Simulation summary

Bi4O2S2TeSe [Cm] by r²SCAN+D3(BJ) => mean distance from the Bi site to its first shell of neighbours 2.294 Å